First-principles data

Q: What does r2SCAN give for the Σ33 (714)[11-2] symmetric tilt grain boundary in rock-salt TiN?
A: The shortest N-N distance is 2.54 Å, the shortest N-Ti distance is 1.91 Å and the shortest Ti-Ti distance is 2.71 Å.

Q: What does r2SCAN+rVV10 give for P42/nmc tetragonal HfO2 containing 9.38% silicon on the metal sites (stress-free, Hf29Si3O64 SQS supercell, one configuration) (remark: the tetragonal cell is distorted, and is tetragonal only on average)?
A: The volume per cation site is 32.78 Å³.

Task: estimate the r2SCAN+rVV10 result for a substrate-free Hf0.5Zr0.5O2 film with a thickness of 8 cation layers, cut parallel to the (011) plane of the polar Pca21 crystal (polar direction c, Hf/Zr/Hf/Zr plane sequence, each surface loses 3 O per 37 Å² cell and gains 2 F per O lost) (remark: not checked against measurements).
Answer: mean bond length of F bound to 1 cation (at the polarization's negative face) 1.89 Å, mean Bader charge of F bound to 1 cation (at the polarization's negative face) -0.66 e, mean bond length of F bound to 2 cations (at the polarization's negative face) 2.14 Å, mean Bader charge of F bound to 2 cations (at the polarization's negative face) -0.75 e, mean bond length of F bound to 3 cations (at the polarization's negative face) 2.28 Å and mean Bader charge of F bound to 3 cations (at the polarization's negative face) -0.78 e

Task: estimate the HISS result for an interstitial N atom in 4H-SiC (net magnetization 1 μB (q = 0), 0 μB (q = -1), metastable geometry for q = -1) (remark: such barriers missed their lab check, and real ones can be far lower).
Answer: classical capture barrier from the configuration-coordinate curves (electron capture at charge 0) 0.01 eV, Marcus capture barrier (electron capture at charge 0) 0.00 eV and Marcus capture barrier (hole capture at charge -1) 0.85 eV